NbZrTi2O8 (P-4m2, No. 115) by r²SCAN => net magnetization 0.08 Bohr magnetons per atom
Co7Ge2Si2 (P3m1, No. 156) by DFT-LDA => net magnetization 0.10 Bohr magnetons per atom
Mn2Os5B4 (Pbam, No. 55) by GGA-PBE => net magnetization 0.71 Bohr magnetons per atom
Ba4TiV2O10 (I4/mmm, No. 139) by PBE+U => net magnetization 0.12 Bohr magnetons per atom
RbK2VO3 (P213, No. 198) by r²SCAN => net magnetization 0.00 Bohr magnetons per atom
TiReTe4 (P-6m2, No. 187), pressure: 0.5 GPa by rVV10 => net magnetization 0.04 Bohr magnetons per atom
VSe2, sheet, +2% biaxial strain in its plane by HSE => net magnetization 0.33 Bohr magnetons per atom
SrLaFe2O6 (P4/mmm, No. 123), ferromagnetic by WC => net magnetization 0.64 Bohr magnetons per atom
Sr2TiRuO6 (I4/m, No. 87) by r²SCAN => net magnetization 0.20 Bohr magnetons per atom
MnS (I-4m2), -1% biaxial strain in the (001) plane by r2SCAN+rVV10 => net magnetization 0.00 Bohr magnetons per atom
RhCo (R-3m, No. 166) by r²SCAN => net magnetization 0.00 Bohr magnetons per atom
MnFePt3Ni3 (Pmm2, No. 25) by LAK => net magnetization 1.34 Bohr magnetons per atom
Sr3VO5 (I4/mcm, No. 140) by r²SCAN => net magnetization 0.00 Bohr magnetons per atom
FeCo2Ni (P4/mmm, No. 123) by GGA-PBE => net magnetization 1.65 Bohr magnetons per atom
K4Ni7Si2 (R-3m) by GGA-PBE => net magnetization 0.03 Bohr magnetons per atom
Mn2AuZn (P4/mmm, No. 123), under uniaxial strain of -0.75% in the [001] direction by GGA-PBE => net magnetization 0.00 Bohr magnetons per atom